cubic HfN (Fm-3m, no. 225), Br_i center, most stable site, Br takes a site of N and pushes that atom out, Br next to 4 N and 6 Hf, host N displaced off the lattice sites by DFT-r2SCAN => vibrational energy ħω of Br in the fixed host (lowest of three modes) 33 meV, vibrational energy ħω of Br in the fixed host (middle of three modes) 33 meV, vibrational energy ħω of Br in the fixed host (highest of three modes) 35 meV
TiAlN2 (I41/amd), Br trapped at a vacancy of Al, Br next to 6 N and 3 Ti and 1 Al, one Ti atom moved from its own site to a site of Al by DFT-r2SCAN => vibrational energy ħω of Br in the fixed host (lowest of three modes) 30 meV, vibrational energy ħω of Br in the fixed host (middle of three modes) 30 meV, vibrational energy ħω of Br in the fixed host (highest of three modes) 36 meV
Ni (Fm-3m), Br trapped at a vacancy, ferromagnetic, Br next to 12 Ni by RPBE => vibrational energy ħω of Br in the fixed host (lowest of three modes) 10 meV, vibrational energy ħω of Br in the fixed host (middle of three modes) 10 meV, vibrational energy ħω of Br in the fixed host (highest of three modes) 10 meV